Simulation summary

With RPBE ΔSCF on r2SCAN+rVV10 geometries, we obtain for a surface Ru atom (bonded to 6 Al and 4 Ru, and to 3 C and Ru of the adsorbate; 0.4 Å above the adsorbate-free surface's top heavy atom) beside reacted (benzene)(1,3-cyclohexadiene)ruthenium (split into C12H13Ru (on Al and Ru) and H (on Ru)) on clean RuAl(110) (surface coverage 1.00 nm⁻²) (remark: its lab check passed, but had no case like this; other products may be lower) a XPS chemical shift of Ru 3d5/2 from the substrate component of 0.65 eV.